Calculated properties

formula  space group  theory  remark  result
Cs₃La₂ScSe₆  C2/m  r²SCAN+rVV10 shifted to the HSE06 gap  -  zero-frequency electronic refractive index 2.29; high-frequency dielectric constant 5.26; n at 589 nm 2.46; long-wavelength Δn 0.092; birefringence (λ = 589 nm) 0.134; Abbe no. 9.1
lithium cuprate  Immm  r²SCAN shifted to the HSE06 gap  -  zero-frequency electronic refractive index 1.86; high-frequency dielectric constant 3.46; n at 589 nm 1.91; long-wavelength Δn 0.224; birefringence (λ = 589 nm) 0.260; Abbe no. 22
Ra₄NpN₅  I4  r²SCAN shifted to the HSE06 gap  -  zero-frequency electronic refractive index 2.59; high-frequency dielectric constant 6.69; n at 589 nm 2.87; long-wavelength Δn 0.216; birefringence (λ = 589 nm) 0.286; photon energy at which the direct absorption coefficient reaches 1 μm⁻¹ 2.36 eV
Cs₄OsO₆  R3̄c  r²SCAN shifted to the HSE06 gap  -  zero-frequency electronic refractive index 2.06; high-frequency dielectric constant 4.25; n at 589 nm 2.23; long-wavelength Δn 0.042; birefringence (λ = 589 nm) 0.075; Abbe no. 6.6
double perovskite Cs₂NaHoCl₆  -  r²SCAN+rVV10 shifted to the HSE06 gap  4f levels left out  zero-frequency electronic refractive index 1.68; high-frequency dielectric constant 2.81; n at 589 nm 1.70; Abbe no. 46; photon energy at which the direct absorption coefficient reaches 1 μm⁻¹ 6.83 eV; computed onset–gap separation (E_onset − E_gap) 0.18 eV
BiAuO₂  R3̄m  r²SCAN shifted to the HSE06 gap  -  zero-frequency electronic refractive index 2.42; high-frequency dielectric constant 5.86; n at 589 nm 2.56; long-wavelength Δn 0.148; birefringence (λ = 589 nm) 0.215; photon energy at which the direct absorption coefficient reaches 1 μm⁻¹ 3.08 eV
CsMgAlH6  Imma  r²SCAN shifted to the HSE06 gap  -  zero-frequency electronic refractive index 1.86; high-frequency dielectric constant 3.46; n at 589 nm 1.91; long-wavelength Δn 0.017; birefringence (λ = 589 nm) 0.018; Abbe no. 25
CaGe3S4  Pm  r²SCAN+rVV10 shifted to the HSE06 gap  -  zero-frequency electronic refractive index 3.37; high-frequency dielectric constant 11.3; n at 589 nm 3.98; long-wavelength Δn 0.347; birefringence (λ = 589 nm) 1.034; photon energy at which the direct absorption coefficient reaches 1 μm⁻¹ 1.13 eV
Li₃Mg₂ReO₆  C2/m  r²SCAN shifted to the HSE06 gap  -  zero-frequency electronic refractive index 2.10; high-frequency dielectric constant 4.39; long-wavelength Δn 0.331; birefringence (λ = 589 nm) 1.915; photon energy at which the direct absorption coefficient reaches 1 μm⁻¹ 1.80 eV; computed onset–gap separation (E_onset − E_gap) 0.09 eV
Na₂SrCeBr₈  P2/m  r²SCAN+rVV10 shifted to the HSE06 gap  -  zero-frequency electronic refractive index 1.88; high-frequency dielectric constant 3.53; n at 589 nm 2.17; long-wavelength Δn 0.032; birefringence (λ = 589 nm) 0.146; photon energy at which the direct absorption coefficient reaches 1 μm⁻¹ 1.88 eV
MgMn₆O₁₂  Cc  r²SCAN+U shifted to the HSE06 gap  -  zero-frequency electronic refractive index 2.39; high-frequency dielectric constant 5.72; n at 589 nm 2.55; long-wavelength Δn 0.261; birefringence (λ = 589 nm) 0.273; Abbe no. 11
LiP4N7  Pmn21  r²SCAN shifted to the HSE06 gap  -  zero-frequency electronic refractive index 1.92; high-frequency dielectric constant 3.69; n at 589 nm 1.95; long-wavelength Δn 0.034; birefringence (λ = 589 nm) 0.036; Abbe no. 46
Cs2IF7  C2/c  r²SCAN shifted to the HSE06 gap  -  zero-frequency electronic refractive index 1.65; high-frequency dielectric constant 2.71; n at 589 nm 1.67; long-wavelength Δn 0.043; birefringence (λ = 589 nm) 0.040; Abbe no. 33
Rb₂AgAsS₄  P1̄  r²SCAN+rVV10 shifted to the HSE06 gap  -  zero-frequency electronic refractive index 2.12; high-frequency dielectric constant 4.50; n at 589 nm 2.24; long-wavelength Δn 0.080; birefringence (λ = 589 nm) 0.114; photon energy at which the direct absorption coefficient reaches 1 μm⁻¹ 2.83 eV
C₁₃H₁₂N₂O₄  P2₁  r²SCAN+rVV10 shifted to the HSE06 gap  -  zero-frequency electronic refractive index 1.77; high-frequency dielectric constant 3.14; n at 589 nm 1.82; long-wavelength Δn 0.273; birefringence (λ = 589 nm) 0.310; Abbe no. 20
Na₂CoGaO₄  R3̄m  r²SCAN+U shifted to the HSE06 gap  -  zero-frequency electronic refractive index 1.95; high-frequency dielectric constant 3.81; n at 589 nm 2.00; long-wavelength Δn 0.168; birefringence (λ = 589 nm) 0.192; Abbe no. 24
CaCuF₄  I4₁/a  r²SCAN shifted to the HSE06 gap  -  zero-frequency electronic refractive index 1.48; high-frequency dielectric constant 2.19; n at 589 nm 1.49; long-wavelength Δn 0.044; birefringence (λ = 589 nm) 0.047; Abbe no. 76
Zr₂N₂Se  P6₃/mmc  r²SCAN shifted to the HSE06 gap  -  zero-frequency electronic refractive index 2.92; high-frequency dielectric constant 8.54; n at 589 nm 3.14; long-wavelength Δn 0.090; birefringence (λ = 589 nm) 0.098; photon energy at which the direct absorption coefficient reaches 1 μm⁻¹ 3.07 eV
C20H36Sn2  P-1  r²SCAN+rVV10 shifted to the HSE06 gap  -  zero-frequency electronic refractive index 1.76; high-frequency dielectric constant 3.09; n at 589 nm 1.81; long-wavelength Δn 0.176; birefringence (λ = 589 nm) 0.223; Abbe no. 20
Sr₂VN₃  Cmce  r²SCAN shifted to the HSE06 gap  -  zero-frequency electronic refractive index 2.48; high-frequency dielectric constant 6.15; n at 589 nm 2.71; long-wavelength Δn 0.057; birefringence (λ = 589 nm) 0.094; photon energy at which the direct absorption coefficient reaches 1 μm⁻¹ 2.49 eV
cesium tetrabromoaluminate  Pnma  r²SCAN+rVV10 shifted to the HSE06 gap  -  zero-frequency electronic refractive index 1.71; high-frequency dielectric constant 2.92; n at 589 nm 1.74; long-wavelength Δn 0.011; birefringence (λ = 589 nm) 0.012; Abbe no. 38
KAgCu₂Cl₄  I222  r²SCAN+rVV10 shifted to the HSE06 gap  -  zero-frequency electronic refractive index 1.85; high-frequency dielectric constant 3.43; n at 589 nm 1.89; long-wavelength Δn 0.050; birefringence (λ = 589 nm) 0.045; Abbe no. 27
SrPS₄  P1̄  r²SCAN+rVV10 shifted to the HSE06 gap  -  zero-frequency electronic refractive index 2.21; high-frequency dielectric constant 4.86; n at 589 nm 2.30; long-wavelength Δn 0.160; birefringence (λ = 589 nm) 0.193; Abbe no. 17
C₁₄H₉CuN₆S  Ama2  r²SCAN+rVV10 shifted to the HSE06 gap  -  zero-frequency electronic refractive index 2.09; high-frequency dielectric constant 4.37; n at 589 nm 1.84; long-wavelength Δn 0.083; birefringence (λ = 589 nm) 0.199; photon energy at which the direct absorption coefficient reaches 1 μm⁻¹ 1.58 eV